When trigonal NaCu3Se2 in No. 164 is calculated with mBJ, the electron band mass is 0.42 m0.
When triclinic AgInCl3Br in No. 1 is calculated with DFT (r2SCAN), the electron band mass is 0.50 m0.
When monoclinic BiSbSSe2 in No. 12 is calculated with r2SCAN+D3(BJ) (remark: doubtful: the gap is so narrow that the bands may be inverted), the electron band mass is 0.16 m0.
When trigonal ordered Mg0.25Zn0.75Se0.5Te0.5 in No. 156 is calculated with DFT-LDA, the electron band mass is 0.08 m0.